[r²SCAN+rVV10] Fr2BiInI6 (space group Fm-3m, cubic): I 5p orbital occupancy per atom = 5.4, occupied I 5p band center relative to the valence band maximum = -3.21 eV
[DFT (r2SCAN)] Cs2PtU3O12 (space group R-3m, rhombohedral): hole effective mass in the ab plane = 1.3 m0, hole mass parallel to the c-axis = 3.0 m0
[DFT (r2SCAN)] La4RuSn3 (space group Pmm2, orthorhombic): plasma energy ħω_p = 2.07 eV, root-mean-square Fermi velocity = 3.00 ×10⁵ m/s, electrical resistivity times electron MFP = 36.7 ×10⁻¹⁶ Ω m², smallest intraband plasma frequency = 1.56 eV, ħω_p (max) = 2.50 eV, ρλ product along the best axis = 28.4 ×10⁻¹⁶ Ω m²
[DFT (r2SCAN)] Y2Pt3GaSn4 (space group P-4m2, tetragonal): real part of the dielectric function at 633 nm = 3.2, imaginary relative permittivity (2nk) at 633 nm = 21
[r²SCAN+U] Ca2Mo3O8 (space group P63mc, hexagonal): second-order elastic constant C11 = 223 GPa, second-order elastic constant C12 = 132 GPa, second-order elastic constant C13 = 87.6 GPa, second-order elastic constant C33 = 123 GPa, second-order elastic constant C44 = 29.4 GPa
[DFT (r2SCAN)] Fe2RuSi (space group Pmmm): orbital-resolved DOS at EF for Fe 3d (eV⁻¹ per Fe atom) = 0.47, orbital-resolved DOS at EF for Ru 4d (eV⁻¹ per Ru atom) = 0.45, orbital-resolved DOS at EF for Si 3p (eV⁻¹ per Si atom) = 0.15
[r²SCAN shifted to the HSE06 gap] Eu(BF4)Cl (space group Pmn21): long-wavelength index of refraction = 1.58, high-frequency dielectric constant = 2.49, index of refraction at 589 nm = 1.60, optical anisotropy Δn in the long-wavelength limit = 0.015, 589 nm birefringence = 0.016, Abbe number = 50
[DFT (r2SCAN)] La2Pd5P2 (space group P4/mmm, tetragonal): Bader partial charge averaged over La sites = 1.59 e, Bader partial charge averaged over Pd sites = -0.44 e, Bader partial charge averaged over P sites = -0.49 e
[DFT (r2SCAN)] NbCuZn (space group P21/m, monoclinic): Vzz(Nb) = 3.62 ×10²¹ V/m², niobium electric field gradient (EFG) asymmetry parameter = 0.28, magnitude of e²qQ/h at the Nb site = 28.0 MHz, highest nuclear quadrupole resonance frequency of niobium = 4.64 MHz, Vzz(Cu) = 0.49 ×10²¹ V/m², copper electric field gradient (EFG) asymmetry parameter = 0.12
[DFT (r2SCAN)] ScNi2B (space group P6222, hexagonal): V/N = 12.0 Å^3/atom
[r²SCAN+rVV10 shifted to the HSE06 gap] Cs3YU2Se6 (space group C2/m, monoclinic): long-wavelength index of refraction = 2.55, high-frequency dielectric constant = 6.53, index of refraction at 589 nm = 2.10, optical anisotropy Δn in the long-wavelength limit = 0.482, 589 nm birefringence = 0.309, direct absorption onset at α = 1 μm⁻¹ = 1.10 eV
[r²SCAN+rVV10] Sn2Se2S (space group Immm, orthorhombic): second-order elastic constant C44 = 9.9 GPa, second-order elastic constant C55 = 19.8 GPa, second-order elastic constant C66 = 20.8 GPa